DFT results

BiC$_{2}$GeHf$_{4}$ (11-20) surface (space group P-6m2), 6.7 Å slab by DFT (PBEsol) -> density of states within about 0.2 eV of the Fermi energy 0.479 states/eV per atom
orthorhombic perovskite InLaO$_{3}$, $\mathrm{Se_{O}}$ (4-fold site), 1/24 substitution by DFT-LDA -> calculated largest gap near E$_{F}$ 2.283 eV, calculated gap between the highest occupied and lowest unoccupied levels 2.283 eV
C$_{3}$CoNP$_{2}$Sr$_{3}$ (space group Pm) by MGGAC -> calculated bandgap energy 0.62 eV
Bi$_{3}$CuHf$_{2}$ (space group P-4m2), $\mathrm{Zn_{Cu}}$, 1/4 substitution by DFT (PBEsol) -> density of states within about 0.4 eV of the Fermi energy 0.568 states/eV per atom
CGeSi$_{2}$ (100) surface (space group C2), 6.9 Å slab by DFT (PBEsol) -> ionization energy 4.90 eV
Ni$_{4}$Pt$_{3}$ (space group R3m), $\mathrm{Fe_{Ni}}$ (site 3 of 4), doped with 25% iron by r2SCAN meta-GGA -> density of states within about 0.4 eV of the Fermi energy 0.879 states/eV per atom, spin polarization near the Fermi level -55.61 %, net spin magnetic moment per cell 6.246 μ_B, largest atomic spin magnetic moment 3.051 μ_B
Al$_{2}$HfSc$_{4}$ (10-11) surface (space group R-3m), 8.2 Å slab by HSE06 hybrid DFT -> calculated bandgap energy 0.00 eV
B$_{3}$W$_{4}$ (space group C2/m) by r2SCAN meta-GGA -> smallest interatomic separation 1.834 Å
InAl2C (space group P63/mmc), Pb substituting for In, 1 in 8 by HSE06 hybrid DFT -> substitution energy E$_{sub}$ 0.40 eV
Mg$_{3}$Tb (110) surface (space group Fm-3m), 5.1 Å slab by PBEsol+SOC -> vacuum work function 3.45 eV
Cd$_{3}$MgSeTe$_{3}$ (space group P3m1) by DFT (PBEsol) -> harmonic mean of the directional hole effective masses 0.223 m_e, Voigt–Reuss–Hill shear modulus 12.98 GPa, E$_{Hill}$ 35.27 GPa, elastic stiffness c11 60.16 GPa, elastic stiffness c12 34.67 GPa
Hf$_{2}$S$_{3}$Se (space group P2$_{1}$/m), 2D slab, number of layers: 1 by rVV10 -> electron affinity χ 5.21 eV